Simulation summary

r2SCAN+rVV10 run on MnIr7 [I4/mmm], vanadium replacing manganese, 1 of 4 replaced finished: density of states within about 0.4 eV of the Fermi level = 0.809 states/eV per atom, spin polarisation near the Fermi level = 4.82 %, net spin moment of the cell = 4.142 μB, largest spin moment on one atom = 3.760 μB
DFT-r2SCAN run on Sc4PtIn3 [P4/mmm], neutral scandium vacancy (V_Sc) (12-fold site), supercell of 32 atoms finished: density of states within about 0.4 eV of the Fermi level = 0.719 states/eV per atom
DFT-r2SCAN run on Nb2TiSnS4Se4 [C2/m] finished: density of states within about 0.4 eV of the Fermi level = 0.365 states/eV per atom
PBEsol+SOC run on Hf2Ir [I4/mcm], silver replacing iridium (Ag_Ir), with 25% silver finished: density of states within about 0.4 eV of the Fermi level = 1.100 states/eV per atom
DFT-HSE06 run on SrPtAu11 [P-1], neutral H interstitial, 26-atom cell finished: density of states within about 0.4 eV of the Fermi level = 0.212 states/eV per atom
DFT-r2SCAN run on Ta2MoAlN2 [P2_1/m], neutral nitrogen vacancy (V_N) (next to 1 Mo and 5 Ta), supercell of 24 atoms finished: density of states within about 0.4 eV of the Fermi level = 0.353 states/eV per atom
r2SCAN+rVV10 run on Ni3CuAl2 [Cmmm] finished: density of states within about 0.4 eV of the Fermi level = 0.456 states/eV per atom
DFT-PBEsol run on Ni4Cu [C2/m] (remark: doubtful: it relaxed to a cell whose proportions differ from the given one's by over 8%) finished: density of states within about 0.4 eV of the Fermi level = 1.413 states/eV per atom, spin polarisation near the Fermi level = -55.17 %, shear modulus (Hill average) = 93.94 GPa, Young's modulus (Hill average) = 246.3 GPa, largest spin moment on one atom = 0.603 μB, Poisson's ratio (Hill average) = 0.311
HSE06+D3(BJ) run on TaW3S7Se [Cm], neutral sulfur vacancy (V_S) (site 2 of 7), supercell of 24 atoms finished: density of states within about 0.4 eV of the Fermi level = 0.211 states/eV per atom
DFT-r2SCAN run on MgPd5Ga2 [I4/mmm], neutral Pd vacancy (next to 4 Ga, 2 Mg and 6 Pd), 32-atom cell finished: density of states within about 0.4 eV of the Fermi level = 0.274 states/eV per atom
DFT-PBEsol run on Ti4MoCu3 [P4/mmm] finished: density of states within about 0.4 eV of the Fermi level = 1.080 states/eV per atom, spin polarisation near the Fermi level = 3.41 %, largest spin moment on one atom = 0.555 μB
DFT (LDA) run on TiAl2 [P6_3/mmc], manganese replacing titanium (Mn_Ti), 1 of 12 replaced finished: density of states within about 0.4 eV of the Fermi level = 0.510 states/eV per atom, spin polarisation near the Fermi level = 0.02 %, net spin moment of the cell = 2.342 μB, largest spin moment on one atom = 3.494 μB